rubidium strontium plutonium bromide RbSrPuBr6 (P-31c); r2SCAN+U; Pu–Br nearest-neighbor distance: 2.89 Å; Sr–Br nearest-neighbor distance: 3.05 Å; Rb–Br nearest-neighbor distance: 3.46 Å
IrRh2Co2Ca2B4 (Fmmm); DFT (r2SCAN); average Bader charge of Ca: 1.41 e; average Bader charge of Co: 0.00 e; average Bader charge of Rh: -0.60 e; average Bader charge of Ir: -1.03 e; average Bader charge of B: -0.15 e
CeYbP2O8 (C2); r2SCAN+U; density of states at the Fermi level: 0.82 per eV per atom
SrNi2Si2 (Fddd); DFT (r2SCAN); absorption cross section per unit volume of a small sphere in water from 400 to 700 nm: 29 μm²/μm³; absorption cross section per unit volume of a small sphere in water from 700 to 1350 nm: 6.8 μm²/μm³
Ru-Rh-Pt compound Ru2Rh9Pt (P4/mmm); DFT (r2SCAN); interband imaginary permittivity ε″ at 0.5 eV: 270; interband imaginary permittivity ε″ at 0.75 eV: 115; interband imaginary permittivity ε″ at 1 eV: 74; interband imaginary permittivity ε″ at 1.25 eV: 60; interband imaginary permittivity ε″ at 1.5 eV: 50; interband imaginary permittivity ε″ at 2 eV: 34
rubidium cerium actinium sulfide Rb4CeAc3S8 (R-3m); r2SCAN+rVV10; magnitude of ms(Ce) with SOC: 0.99 μB; net μ_spin (SOC): 0.99 μB per formula unit
copper manganese oxide CuMnO3 (P-1); r2SCAN+U; G: 78.6 GPa; elastic modulus (E): 205 GPa; Poisson's ratio (μ): 0.31; density: 5.71 g/cm^3; bulk modulus: 166 GPa; universal elastic anisotropy index: 0.88
SnBa2Te2Se2 (P21/m); r2SCAN+rVV10; mean Bader basin volume V_Bader of Ba: 28.4 Å3; mean Bader basin volume V_Bader of Sn: 21.7 Å3; mean Bader basin volume V_Bader of Te: 48.8 Å3; mean Bader basin volume V_Bader of Se: 35.3 Å3
palladium silver selenide Pd4AgSe (P21/m); DFT (r2SCAN); Pd 4d PDOS at EF (states/eV/Pd atom): 0.70; Ag 4d PDOS at EF (states/eV/Ag atom): 0.10; Se 4p PDOS at EF (states/eV/Se atom): 0.85
potassium yttrium chromium selenide K3Y2CrSe6 (C2/m); r2SCAN+rVV10; electron effective mass along b: 3.0 m₀; effective mass mn* for electrons 7° away from the a axis: 3.1 m₀; electron m* at 7° relative to the a–b plane normal: 5.7 m₀
GaSnS3 (P21); r2SCAN+rVV10; interband imaginary permittivity ε″ at 0.5 eV: 1.9; interband imaginary permittivity ε″ at 0.75 eV: 7.9; interband imaginary permittivity ε″ at 1 eV: 6.9; interband imaginary permittivity ε″ at 1.25 eV: 2.2; interband imaginary permittivity ε″ at 1.5 eV: 0.16; interband imaginary permittivity ε″ at 2 eV: 0.66
Nb-V-Rh compound NbV2Rh (Ama2); DFT (r2SCAN); electric field gradient Vzz at Nb: 11.9 ×10²¹ V/m²; η of the EFG at Nb: 0.05; magnitude of the Nb quadrupole coupling constant: 92.0 MHz; frequency of the uppermost Nb NQR line: 15.3 MHz; electric field gradient Vzz at Rh: 0.58 ×10²¹ V/m²; η of the EFG at Rh: 0.62
cadmium phosphide CdP2 (P21/c); DFT (r2SCAN); bandgap pressure coefficient αP: 22.8 meV/GPa; computed dE_g/d ln V: -1.35 eV; computed direct-gap volume deformation potential aV: -1.35 eV; bulk modulus: 59.3 GPa
ThSe2O6 (P21/c); DFT (r2SCAN); Th 6d PDOS per atom integrated over occupied states: 1.4; occupied Th 6d band center relative to the valence band maximum: -3.71 eV; Th 5f PDOS per atom integrated over occupied states: 0.6; occupied Th 5f band center relative to the valence band maximum: -2.37 eV; Se 4p PDOS per atom integrated over occupied states: 2.1; occupied Se 4p band center relative to the valence band maximum: -4.72 eV
Y2Mn17C2 (P1); DFT (r2SCAN); Drude plasma frequency: 1.12 eV; root-mean-square Fermi velocity: 1.01 ×10⁵ m/s; ρ0 × λ: 43.7 ×10⁻¹⁶ Ω m²; smallest principal plasma frequency: 1.03 eV; maximum plasma frequency: 1.20 eV; resistivity scaling figure of merit ρλ for the best axis: 39.6 ×10⁻¹⁶ Ω m²
cesium rubidium sodium chloride Cs3Rb4NaCl8 (R-3m); r2SCAN+rVV10; mean Bader basin volume V_Bader of Cs: 38.3 Å3; mean Bader basin volume V_Bader of Rb: 29.1 Å3; mean Bader basin volume V_Bader of Na: 11.9 Å3; mean Bader basin volume V_Bader of Cl: 40.2 Å3